Computed values

r2SCAN predicts that a neutral C vacancy (site 1 of 3) in ZrTa5C6 (P-3m1) (48-atom cell) has an average outward relaxation of the first-neighbor shell around the defect of 0.039 Å and a maximum host-atom displacement Δr_max of 0.043 Å.